Calculated properties

Task: estimate the r2SCAN, by a search for non-collinear orders result for Cr₅Se₆S₂ in P3̄m1, #164.
Answer: M_tot (noncollinear) 8.18 μB per formula unit

Q: What does Boltzmann equation in PET-MAD, on a structure that the potential relaxed and DFT didn't give for HgZnS2 in P3m1 (temperature: 300, grain: 20)?
A: The mean LTC in 20 nm grains at 300 K from Boltzmann transport calculations using a machine-learned force field is 1.06 W/(m K).

Q: What does r2SCAN+rVV10 give for ZrCrTe₄ in P2/m, #10?
A: The V/N is 28.6 A^3/atom.

Q: What does r2SCAN, for the best-conducting or the mean polarisation give for BiNi₂S in P4/nmm, #129 (remark: above a zero of ε1 at 6.09 eV that is too damped to count)?
A: The energy of the first plasmon for the polarisation of highest conductivity or averaged over polarisations is 9.86 eV.

Q: What does r2SCAN+U give for FeMgCaNaSi₄O₁₂ in C2, #5?
A: The bulk elastic modulus is 118 GPa.

Q: What does r2SCAN+rVV10 give for the (201) surface of Ni5ZnAl2 in Pbam (no spin)?
A: The specific surface energy is 2.29 J m-2.

Task: estimate the strained cells' levels (r2SCAN, without spin-orbit coupling) result for AlBa₃P₃ in Cmce, #64 (temperature: 600, bands: hse06, carriers: holes, doping: 19).
Answer: deformation potential constant for holes 1.9 eV

Task: estimate the strained cells' levels (r2SCAN, without spin-orbit coupling) result for half-Heusler ScNiBi in F-43m.
Answer: deformation potential Ξ of the conduction band 0.7 eV

Task: estimate the Boltzmann equation in PET-MAD, on a structure that the potential relaxed and DFT didn't result for chalcopyrite SnMgP₂ (temperature: 300).
Answer: coherence fraction κC/κL at 300 K (MLIP, BTE) 0.84 %, proportion of heat-carrying phonon scattering due to 4-phonon interactions at 300 K (Peierls-Boltzmann equation, machine-learning force field) 7.8 %, κ-weighted median phonon MFP (MLIP, BTE, 300 K) 214.2 nm, aa component of the lattice thermal conductivity tensor at 300 K (phonon Boltzmann equation, ML interatomic potential) 15.91 W/(m K), κph,b (300 K, MLIP + BTE) 15.91 W/(m K) and MLIP-based BTE lattice thermal conductivity along c at 300 K 17.03 W/(m K)

Q: What does r2SCAN give for a Cu₂BaS₂(210) slab in Pnma, #62?
A: The specific surface energy is 0.52 J m-2.

Q: What does r2SCAN+rVV10 give for AlCa₂F₇ in Pnma, #62?
A: The static dielectric constant ε0 is 6.5.

Q: What does r2SCAN+U+rVV10 give for TiSc₂O₅ in Cmc2₁, #36?
A: The maximum directional κL at 300 K from the r2SCAN+U phonon Boltzmann transport equation is 10.05 W/(m K) and the increase in lattice thermal conductivity on full isotopic purification at 300 K (dispersion-corrected r2SCAN+U) is 0.15 %.

Task: estimate the r2SCAN+rVV10 result for stannite-type ZnCu₂SiTe₄.
Answer: G 28 GPa and Young's modulus (Y) 73 GPa

Task: estimate the r2SCAN result for RhMg₂Ce in Cmcm, #63 (remark: the magnetic order is undecided).
Answer: net magnetic moment μ 0.02 μB/atom

Task: estimate the the bands' velocities (r2SCAN, with PBEsol's spin-orbit correction) result for Mg6Ag5Tl in Cmmm.
Answer: ħω_p (r²SCAN) 6.50 eV

Q: What does r2SCAN give for SnLa₂O₂ in I4/mmm, #139?
A: The photon-energy span of the optically clear window above the lowest-lying plasmon mode is 0.66 eV, the photon-energy span of the hyperbolic band is 1.64 eV, the chroma C* is 34, the CIE L* is 46, the CIELAB a* is 25 and the b* is -24.